gaseous Si(CH2SiMe3)F3, name: trifluoro(trimethylsilylmethyl)silane by binary-encounter-Bethe (BEB) theory on Hartree-Fock orbitals with an ωB97M-V threshold (remark: not checked against measurements) -> total electron-impact ionization cross section at 12 eV 0.283 Å², total electron-impact ionization cross section at 15 eV 1.31 Å², total electron-impact ionization cross section at 20 eV 4.81 Å², total electron-impact ionization cross section at 30 eV 11.1 Å², total electron-impact ionization cross section at 50 eV 16.7 Å², total electron-impact ionization cross section at 70 eV 18.3 Å²
gaseous Hf(O)H2, name: dihydridooxohafnium by binary-encounter-Bethe (BEB) theory on Hartree-Fock orbitals with an ωB97M-V threshold (remark: not checked against measurements; Hartree-Fock's electronic state may differ from DFT's) -> total electron-impact ionization cross section at 12 eV 0.225 Å², total electron-impact ionization cross section at 15 eV 1.38 Å², total electron-impact ionization cross section at 20 eV 3.14 Å², total electron-impact ionization cross section at 30 eV 5.16 Å², total electron-impact ionization cross section at 50 eV 6.58 Å², total electron-impact ionization cross section at 70 eV 6.88 Å²
gaseous BHCl2, name: dichloroborane by binary-encounter-Bethe (BEB) theory on Hartree-Fock orbitals with an ωB97M-V threshold (remark: not checked against measurements) -> total electron-impact ionization cross section at 12 eV 0.0220 Å², total electron-impact ionization cross section at 15 eV 0.853 Å², total electron-impact ionization cross section at 20 eV 2.80 Å², total electron-impact ionization cross section at 30 eV 5.59 Å², total electron-impact ionization cross section at 50 eV 7.81 Å², total electron-impact ionization cross section at 70 eV 8.21 Å²
gaseous TaCl5(OH2), name: aquapentachlorotantalum by binary-encounter-Bethe (BEB) theory on Hartree-Fock orbitals with an ωB97M-V threshold (remark: not checked against measurements; Hartree-Fock's electronic state may differ from DFT's) -> total electron-impact ionization cross section at 12 eV 0.148 Å², total electron-impact ionization cross section at 15 eV 1.92 Å², total electron-impact ionization cross section at 20 eV 6.92 Å², total electron-impact ionization cross section at 30 eV 13.7 Å², total electron-impact ionization cross section at 50 eV 19.3 Å², total electron-impact ionization cross section at 70 eV 20.6 Å²
gaseous TaF5(PMe3), name: pentafluoro(trimethylphosphine)tantalum by binary-encounter-Bethe (BEB) theory on Hartree-Fock orbitals with an ωB97M-V threshold (remark: not checked against measurements; Hartree-Fock's electronic state may differ from DFT's) -> total electron-impact ionization cross section at 12 eV 0.214 Å², total electron-impact ionization cross section at 15 eV 0.717 Å², total electron-impact ionization cross section at 20 eV 3.26 Å², total electron-impact ionization cross section at 30 eV 9.30 Å², total electron-impact ionization cross section at 50 eV 15.4 Å², total electron-impact ionization cross section at 70 eV 17.6 Å²
gaseous InBr3(SMe2), name: tribromo(dimethyl sulfide)indium by binary-encounter-Bethe (BEB) theory on Hartree-Fock orbitals with an ωB97M-V threshold (remark: not checked against measurements) -> total electron-impact ionization cross section at 12 eV 1.32 Å², total electron-impact ionization cross section at 15 eV 4.90 Å², total electron-impact ionization cross section at 20 eV 10.7 Å², total electron-impact ionization cross section at 30 eV 18.0 Å², total electron-impact ionization cross section at 50 eV 23.5 Å², total electron-impact ionization cross section at 70 eV 24.3 Å²
gaseous WF5(NHtBu), name: (tert-butylamido)pentafluorotungsten by binary-encounter-Bethe (BEB) theory on Hartree-Fock orbitals with an ωB97M-V threshold (remark: not checked against measurements; Hartree-Fock's electronic state may differ from DFT's) -> total electron-impact ionization cross section at 12 eV 0.158 Å², total electron-impact ionization cross section at 15 eV 0.620 Å², total electron-impact ionization cross section at 20 eV 3.19 Å², total electron-impact ionization cross section at 30 eV 9.35 Å², total electron-impact ionization cross section at 50 eV 15.8 Å², total electron-impact ionization cross section at 70 eV 18.2 Å²
gaseous SnCl3(OEt), name: trichloro(ethoxo)tin by binary-encounter-Bethe (BEB) theory on Hartree-Fock orbitals with an ωB97M-V threshold (remark: not checked against measurements) -> total electron-impact ionization cross section at 12 eV 0.250 Å², total electron-impact ionization cross section at 15 eV 1.66 Å², total electron-impact ionization cross section at 20 eV 5.94 Å², total electron-impact ionization cross section at 30 eV 12.1 Å², total electron-impact ionization cross section at 50 eV 17.4 Å², total electron-impact ionization cross section at 70 eV 18.5 Å²